HSE gives the (001) facet of Ba₃Sr intermetallic in Cmcm (6.8 Å thick) a density of electronic states g(E) within roughly 0.2 eV on either side of the Fermi level of 1.034 states/eV per atom. r2SCAN+SOC predicts that La₂Rh₂In intermetallic in P4/mbm (remark: doubtful) has a density of electronic states g(E) within roughly 0.2 eV on either side of the Fermi level of 0.530 states/eV per atom. N12 gives a (101) film of Ta3WRu2 (about 9 Å thick ({310} on the underlying cubic axes), with Co for the outermost Ru) a density of electronic states g(E) within roughly 0.2 eV on either side of the Fermi level of 0.992 states/eV per atom and a largest local spin magnetic moment μ_spin of 0.009 μB. HSEsol gives the (10-10) facet of V₂W intermetallic in P-3m1 (11.0 Å thick) a density of electronic states g(E) within roughly 0.2 eV on either side of the Fermi level of 0.787 states/eV per atom.